* Rh₂Si₂Se (P2₁): r²SCAN+rVV10 ρ 7.20 g/cm^3, ΔE vs. competing phases 69 meV per atom, DOS(EF) 0.16 per eV per atom
* SnCuO₃ (R3̄c): r²SCAN+rVV10 ρ 6.77 g/cm^3, ΔE vs. competing phases 176 meV per atom, cohesion energy 4.55 eV per atom
* GaCo₃Zr₃Si₂ (P6̄2m): r2SCAN meta-GGA ρ 6.93 g/cm^3, ΔE vs. competing phases 30 meV per atom, cohesion energy 5.51 eV per atom, DOS(EF) 0.19 per eV per atom
* Si₂Se₃ (P1): r²SCAN+rVV10 ρ 3.48 g/cm^3, ΔE vs. competing phases 19 meV per atom, cohesion energy 3.98 eV per atom
* SrCuIn5 (Cmmm): r2SCAN meta-GGA ρ 6.74 g/cm^3, ΔE vs. competing phases 13 meV per atom, cohesion energy 2.83 eV per atom, DOS(EF) 0.27 per eV per atom
* WMg₂Se₅ (P2): r²SCAN+rVV10 ρ 5.09 g/cm^3, ΔE vs. competing phases 68 meV per atom, cohesion energy 4.10 eV per atom
* MgSe (P4/nmm): r²SCAN+rVV10 ρ 3.61 g/cm^3, cohesion energy 3.58 eV per atom [lab value: MgSe (cubic): density 4.2 g/cm³; MgSe (phase not stated): cohesive energy 662 kJ/mol (heats of formation)]
* TaSnCu₂Te₅ (P6₃mc): r²SCAN+rVV10 ρ 7.20 g/cm^3, ΔE vs. competing phases 118 meV per atom, cohesion energy 3.80 eV per atom, DOS(EF) 0.50 per eV per atom
* Bi₂Ge₃Te₆ (R3m): optB86b-vdW ρ 6.93 g/cm^3, ΔE vs. competing phases 31 meV per atom, DOS(EF) 0.13 per eV per atom [lab value: density 7.15 g/cm³ (directly measured density)]
* TiFe₃O₅F₃ (Pm): r²SCAN+U ρ 4.51 g/cm^3, ΔE vs. competing phases 16 meV per atom
* 1T'''-MoS₂ (P31m): r²SCAN+rVV10 ρ 4.79 g/cm^3, cohesion energy 4.85 eV per atom [lab value: MoS2 (P63/mmc): cohesive energy 5.18 eV per atom; MoS2 (molybdenite, P63/mmc): density 4.9982 g/cm³ (299 K, X-ray diffraction)]
* PtSrAs₂O₅ (C2/c): r²SCAN+rVV10 ρ 6.14 g/cm^3, ΔE vs. competing phases 29 meV per atom, cohesion energy 4.94 eV per atom
* Ti₂Si₅ (Fddd): r2SCAN meta-GGA ρ 4.01 g/cm^3, ΔE vs. competing phases 173 meV per atom, cohesion energy 4.97 eV per atom, DOS(EF) 0.41 per eV per atom
* AlN₂O₆F (P4₁): r²SCAN+rVV10 ρ 2.31 g/cm^3, ΔE vs. competing phases 14 meV per atom, cohesion energy 4.35 eV per atom
* TaHf₅As₃ (Pnnm): r2SCAN meta-GGA ρ 12.55 g/cm^3, cohesion energy 6.23 eV per atom, DOS(EF) 0.479 per eV per atom
* AuCuGe (I4̄m2): r2SCAN meta-GGA ρ 10.63 g/cm^3, ΔE vs. competing phases 20 meV per atom, cohesion energy 3.75 eV per atom, DOS(EF) 0.22 per eV per atom
* RuCoCrSi (F4̄3m): r2SCAN meta-GGA ρ 8.35 g/cm^3, ΔE vs. competing phases 84 meV per atom, cohesion energy 5.13 eV per atom, DOS(EF) 0.49 per eV per atom
* LiAt (Fm3̄m): r2SCAN meta-GGA ρ 5.95 g/cm^3, ΔE vs. competing phases 16 meV per atom
* CuIrTi₆ (Fm3̄m), NM calculation: r2SCAN meta-GGA ρ 7.16 g/cm^3, cohesion energy 5.10 eV per atom, DOS(EF) 1.339 per eV per atom
* AuF₄ (Fdd2): r²SCAN+rVV10 ρ 6.79 g/cm^3, ΔE vs. competing phases 35 meV per atom, cohesion energy 2.48 eV per atom
* TlAuS2 (P2/c), no spin: r2SCAN meta-GGA ρ 7.20 g/cm^3, cohesion energy 3.07 eV per atom
* Mg4In2O6(O2) (P-1): r2SCAN meta-GGA ρ 4.64 g/cm^3, ΔE vs. competing phases 163 meV per atom, cohesion energy 4.65 eV per atom
* SnTiSi (Pm): r2SCAN meta-GGA ρ 4.87 g/cm^3, ΔE vs. competing phases 78 meV per atom, cohesion energy 4.66 eV per atom, DOS(EF) 0.23 per eV per atom
* InSnBSe5 (P-1): r²SCAN+rVV10 ρ 5.26 g/cm^3, ΔE vs. competing phases 81 meV per atom, cohesion energy 3.60 eV per atom